Calculated properties

When a substitutional Cu impurity in diamond cubic Si in Fd-3m, No. 227 (charge 0, spin 1/2, about Cs symmetry, nucleus: Si with 4 Si at 2.36 to 2.37 Å, 3.87 Å from the atom with the most spin, mean of 2 alike) is calculated with DFT-HSE06 (remark: not the lowest state that a search found; not HSE06's ground state; may be spin-contaminated; sensitive to the k-mesh), the net spin within the atom's Voronoi cell is 0.025 electrons, the s-orbital spin population in the atom's PAW sphere is 0.002 electrons, the p-orbital spin population in the atom's PAW sphere is 0.011 electrons and the d-projected spin magnetization within the atom's PAW sphere is 0.001 electrons.